First-principles data

an extra Ni atom in amorphous SiOₓ with x = 1.75, mean over cells' lowest sites by r²SCAN (remark: not checked against measurements; the glass is a bond-switching model) → (2+/+) thermodynamic transition level above the valence band edge 0.05 eV, (+/0) thermodynamic transition level above the valence band edge 1.55 eV, (0/-) thermodynamic transition level above the valence band edge 3.74 eV
chlorine substituting for oxygen in amorphous indium zinc oxide with In:Zn = 1:1, O site, original bond lengths 1.93 Å (Zn) and 2.11, 2.13, 2.62 Å (In) by HSE06 (relaxed in HSE06) (remark: a learned potential made the glass; not checked against measurements; one site in one model; includes a lasting rearrangement of the glass) → Fermi level, counted upwards from the conduction band minimum, at which the ion takes two electrons and parts into a neutral O vacancy and a distant ion (charge +1) 0.92 eV
Ru(10-11) with one Ru atom 2.3 Å below the surface replaced by Pt by r²SCAN+rVV10 on rescaled rev-vdW-DF2 geometries (remark: the same calculation in rev-vdW-DF2 missed its lab check on pure metals) → energy to replace one ruthenium atom with platinum using the elemental solids as reservoirs 0.29 eV, E_segr from a like site at 4.4 Å depth to this site (negative if exothermic) 0.33 eV
polar orthorhombic (Pca21) ZrO2 with Ga on 6.25% of the cation sites and compensating vacancies on 1.56% of the O sites, clamped to the polar phase's (001) plane at -2% biaxial strain, in its own lowest orientation, one quasi-random Zr30Ga2O63 cell by r²SCAN+rVV10 (remark: not checked against measurements) → film energy relative to the polar orthorhombic phase (Pca2_1) film -19.9 meV per formula unit
gas-phase reaction AlH(CH3)2 + HN(CH3)2 → AlH(N(CH3)2)(CH3) + CH4 by PW6B95-D3(BJ)//ωB97X-D3(BJ) → molar reaction enthalpy Δ_rH at T = 298 K -103.6 kJ mol⁻¹
2×2 Si(111) (adatoms plus rest atoms), clean, etch step CCl4(g) → CCl3 (on 1 Si) + Cl (on 1 Si) (CCl4 breaking its C-Cl bond), cell area 1.54 nm² by HSE06-D3(BJ)//r²SCAN+rVV10 (remark: not checked against measurements) → intrinsic activation energy (relative to the adsorbed reactant) 0.43 eV, ΔE_TS (relative to the separated reactants) -0.28 eV, reverse activation barrier, E_a,rev 3.61 eV, overall activation energy, taken as the largest climb from any state to a later one 0.43 eV
OH-terminated α-cristobalite SiO2(101) with 4.9 single Si-OH groups per nm², band of the bend of OH bonded to Hf (one mode per cell) at the reacting site after the step O-Hf(OMe)3* + H2O → O-Hf(OH)(OMe)2* + MeOH (earlier: Hf(OMe)4 monomer binds at O-H and loses OMe as MeOH), simulation cell of 1.6 nm² by rev-vdW-DF2 (remark: not checked against measurements; the product may have lower forms; less sure, as it couples to atoms that were held) → IR intensity per cell with the field normal to the surface 5.5 km/mol
ferroelectric lithium niobate, Nb-site Cu by r²SCAN (remark: this charge state isn't settled) → Bader charge on Cu for defect charge state q = +4 1.44 e, Bader charge on Cu for defect charge state q = +1 1.46 e
bare Pd(111), surface Pd atom (bonded to 9 Pd, and to 2 C of the adsorbate; 0.1 Å above the adsorbate-free surface's top heavy atom) beside intact adsorbed acetylacetone (enol), coverage 0.95 per nm² by RPBE ΔSCF on r²SCAN+rVV10 geometries (remark: its lab check passed, but had no case like this) → BE(Pd 3d5/2) relative to the Fermi edge with single-line experimental calibration 335.71 eV, E_B(Pd 3d5/2) − E_B(substrate Pd 3d5/2) 0.62 eV
(0001) face of bare titanium, ordered monolayer of the phosphonic acid C4H11O3P (R-PO(OH)2 → RPO3H* + ½ H2, R = butyl) by BEEF-vdW on rev-vdW-DF2 geometries (remark: not checked against measurements; r2SCAN+rVV10's magnetism here may be an artefact; a small difference, which magnifies errors; at one density or more, without spin, though the layer may be magnetic) → differential reaction energy per molecule from 3.85 to 4.49 molecules/nm² (negative = favorable) -3.9 eV
W(CH3)6(ads) on Si-terminated t-WSi2(112) (W precoverage = 18.5 nm⁻²), A = 1.24 nm² by rev-vdW-DF2 (remark: this method missed its lab check on clean surfaces; an adsorbed state may be short-lived; it may split as it lands; the layer is metastable) → adsorption energy ΔE_ads (exothermic negative) -4.36 eV
reaction of the F⁻ anion with Si(OSiH3)F2–OSiH3 (model compound for SiO2) that cleaves the Si–O linkage in water, 2 additional explicit water molecules, 1 M etchant, associative mechanism by PBE0-D3(BJ)/SMD//B3LYP-D4 (remark: this method missed its lab check) → maximum Gibbs energy rise from the reactants or any minimum to a later transition state at 25 °C 61.2 kJ mol⁻¹, log₁₀(k_TST/s⁻¹) per bond (25 °C, [etchant] = 1 M) 2.1
wurtzite gallium nitride (space group P6_3mc), complex of Ga-site Fe and interstitial Be, Cs geometry, charge q = +1 by RPBE at r²SCAN's lattice → mean Be–N distance (defect Be to 2 N neighbours) 1.647 angstrom
interstitial Si near the interface of HfO2/SiO2 on Si(001), 0.4 Å into the amorphous SiO2 from interface 2, the first interface of SiO2 with HfO2, bonded to 3 O + 1 Si at charge +2, bonded to 3 O + 1 Si at charge 0, Fermi level at the VBM of Si, against Si by r²SCAN (remark: one site in one model; not converged with the cell's size; not checked against measurements) → E_f (q = 0) 2.71 eV
amorphous multicomponent oxide with In, Ga and Zn cations in a mole ratio of 2:1:3, In atom (bonded to 6 O; 3.99 Å from the defect) at an O vacancy (charge 0; the missing O was bonded to 1 In and 3 Zn; nearest metals In at 1.4 Å, Zn at 1.9 Å, Zn at 2.0 Å, Zn at 2.2 Å and Zn at 3.2 Å) by LAK on r²SCAN geometries (remark: such values missed their lab check, which had only other elements; a learned potential made the glass) → ¹¹⁵In nuclear quadrupole coupling constant (C_Q) 128 MHz
Ga dangling-bond centre with two As and one O neighbours near the interface of Al2O3 and cation-terminated In0.5Ga0.5As(001), 0.5 Å into the In0.5Ga0.5As from interface 2, the lower cation-terminated (001) face of In0.5Ga0.5As against Al2O3, total charge 0, reaction: Ga-H → bare Ga + H on a nearby anion by HSE (remark: one path at one site in one model; the products have a lower arrangement; not checked against measurements) → reverse energy barrier 0.34 eV, energy change of the reaction (products minus reactants) 0.85 eV